Task: estimate the VASP (PBEsol with hybrid band edges) result for a crystal of GaSb grown at anion share 0.8 and a temperature of 680 °C, with beryllium doping of 10^18.87 per cm³ (remark: in holes, at the solubility limit).
Answer: log₁₀ of the upper limit on doping in cm⁻³ 20.02

Task: estimate the DFT (PBE) result for KLiPt3Ga4 (P4/mmm).
Answer: magnetic moment 0.00 μB per atom

Task: estimate the DFT (PBE) result for OsPt2B2 (P63/mmc).
Answer: volume 12.0 Å3/atom

Q: What does r2SCAN+rVV10 give for a D03 LaMg3(3 1 1) slab?
A: The workfunction is 3.25 eV.

Task: estimate the DFT (r2SCAN) result for BaY2NiO5 (P4/mbm).
Answer: bulk modulus K 155 GPa

Q: What does DFT (r2SCAN) give for C11H9O10 (P-3)?
A: The formation energy is -0.74 eV/atom.

Task: estimate the r2SCAN+rVV10 result for RbPbBr3 (rubidium lead bromide) (R-3).
Answer: mass density 4.40 g/cm3, energy above the convex hull of competing phases 51 meV/atom and cohesive energy 3.07 eV/atom

Q: What does r2SCAN with independent particles and G0W0's gap, at long wavelengths give for Li2ZnSiO4 (lithium zinc silicate) (Pc) (gap: G0W0, wavelength: 589, thickness: 500)?
A: The n(0) (IPA) is 1.60 and the static birefringence Δn (IPA) is 0.009.

Task: estimate the r2SCAN+rVV10 result for Ba3PdO (Pnma).
Answer: volume 29.3 Å3/atom

Q: What does our DFT code (PBEsol) give for Si: silicon with 1 As and 1 Sb added, and 3 Si removed, in charge state −1, structure 3e5df5?
A: The energy change from the start is -0.35 eV.

Task: estimate the DFT code (PBE) result for the −1% strained Os3Au/Ru(0001) surface at 100 Pa and 150 °C.
Answer: energy of the most favorable exchange with the second layer -0.32 eV, activation energy for O + H 1.66 eV, ΔE‡(OH + H) 0.92 eV and log₁₀(t_clean/s) 6.41

Task: estimate the DFT (r2SCAN) result for interstitial H in LaEuAl4 (F-43m).
Answer: binding energy of an extra hydrogen atom to the host lattice -0.12 eV, relaxation volume of one H interstitial 4.0 Å3 and change in total magnetic moment of the cell on adding one H atom 0.11 Bohr magnetons